Simulation summary

Hf4C3Ge (space group P6_3/mmc), neutral vacant Hf site (3-fold site), 48-atom supercell; r2SCAN; average DOS within approximately ±0.4 eV of the Fermi level: 0.189 states/eV per atom